Calculated properties

| Crystal | Space group | System | Theory | Remark | Result |
|---|---|---|---|---|---|
| magnesium oxide | - | Zn substituting for Mg, 1 in every 16 substituted | SevenNet-0 (machine-learned potential) | - | substitutional energy 2.69 eV |
| (11-20) wurtzite cadmium selenide surface | P6_3mc, #186 | film 4.3 angstroms in thickness | PBE | doubtful: it includes the strain energy of another functional's geometry | E_surf 0.20 J/m² |
| Mg3Au | - | (0001) film, about 8 Å thick | r2SCAN | - | electronic density of states near the Fermi level (within about 0.2 eV) 0.397 states/eV per atom |
| GaAlB4N6 | P3m1, #156 | - | PBE | - | formation energy per atom -0.73 eV/atom |
| Al3P2As | C222, #21 | Se substituting for P (site 2 of 3), 25% Se substitution | PBE+D3(BJ) | - | computed largest eigenvalue gap in the neighborhood of the Fermi level 1.254 eV; computed energy gap between occupied and unoccupied states 0.000 eV |
| ZrRuNiSi2 | I-4m2, #119 | neutral Ru vacancy, supercell of 25 atoms | r2SCAN | - | electronic density of states near the Fermi level (within about 0.4 eV) 0.430 states/eV per atom |
| bct C | I4/mmm | (101) surface, 6.5 Å film, hydrogen-capped | HSE06 | - | electron affinity 0.88 eV |
| (1 1 0) Ti4AgCu surface | P4/mmm, #123 | film 8.2 angstroms in thickness | MACE-MPA-0 (machine-learned potential) | - | E_surf 1.57 J/m² |
| WC-type tungsten mononitride | - | neutral B interstitial, 36-site supercell, μ_N at the N-rich limit | PBEsol | - | ΔEf 3.07 eV |
| Ru2RhCo2 | R3m, #160 | - | r2SCAN | - | magnetic moment per atom 0.89 μB/atom |
| Sn3Ge5 | R3m, #160 | neutral F interstitial, 32-site supercell, μ_Ge at the Ge-rich limit | PBE | doubtful: it includes the strain energy of another functional's geometry | ΔEf -2.15 eV |
| (11-20) Al3AsSb2 surface | P3m1, #156 | film 8.5 angstroms in thickness | PBEsol | - | E_surf 0.61 J/m² |
| Hf2CN | C2/m, #12 | - | rev-vdW-DF2 | doubtful: it includes the strain energy of another functional's geometry | formation energy per atom -1.68 eV/atom |
| (0 0 1) Ba2CuO3 surface | Immm, #71 | film 6.5 angstroms in thickness | r2SCAN | - | computed band gap 0.00 eV |
| Cd2Mg3Zn5Te10 | Pm, #6 | - | PET-OMat-S (machine-learned potential) | - | cell volume per atom 32.4 Å^3/atom |
| Pt5TlSi | P4/mmm, #123 | Pb substituting for Tl, ε_biaxial = +2.25%, strain plane (001) in the ordered-cell basis, doping level 1/4 | PBEsol | - | substitutional energy -0.39 eV |